DFT results

r²SCAN+rVV10 run on Hf2Sb (I4/mmm), (001) face, 18.9-Å-thick slab finished: density of states within about 0.2 eV of the Fermi level = 1.053 states/eV per atom
vdW-DF-C09 run on VTe3 (P21/m), sheet, 2 layers finished: density of states within about 0.2 eV of the Fermi level = 0.620 states/eV per atom, spin polarisation near the Fermi level = 31.73 %, largest spin moment on one atom = 0.719 μB
HSE12s run on Nb2B3 (Cmcm), (001) surface, 7.8 Å film finished: density of states within about 0.2 eV of the Fermi level = 0.214 states/eV per atom
HSE12s run on VSn2Se6 (R-3), sheet, 1 layer (remark: not the ground state; doubtful) finished: density of states within about 0.2 eV of the Fermi level = 0.243 states/eV per atom